transition-state theory on rev-vdW-DF2//r²SCAN+rVV10 (no better than guessing on published processes) run on bare W(110) versus amorphous SiO2 with 4.1 OH per nm², initial uptake of tetraisopropoxohafnium with no inhibitor, precursor at 10 Pa (remark: this method missed its lab check on sticking probabilities; first steps on ideal surfaces, not a film's selectivity; one patch of a glass that a learned potential made; the slab has a lower form; this approach missed its lab check on selectivity; uptake on W(110) may be too high) finished: log10 of the ratio of the uptake rate on W(110) to that on SiO2 at 150 °C = 0.0, log10 of the ratio of the uptake rate on W(110) to that on SiO2 at 250 °C = 0.0, log10 of the ratio of the uptake rate on W(110) to that on SiO2 at 350 °C = 0.2